[LDA] In4B2As3Sb3 (P3m1, trigonal), in the unit cell of Ga4B2As3Sb3: N(E) within ~0.4 eV of EF = 0.215 states/eV per atom
[HSE06] LaLuS3 (Pnma, orthorhombic) (remark: without LO-TO splitting): highest-frequency Γ mode without LO–TO splitting = 348 cm^-1